We ran DFT (r2SCAN) on orthorhombic Ba14SrPd (Amm2, No. 38) and found that its number of electrons per f.u. not assigned to any atom is 0.02.
We ran DFT (r2SCAN) on monoclinic V2Mo6Al (C2/m, No. 12) and found that its 400–700 nm absorption cross section per volume of a sphere in water in the small-particle limit is 8.9 μm²/μm³ and its 700–1350 nm absorption cross section per volume of a sphere in water in the small-particle limit is 3.0 μm²/μm³.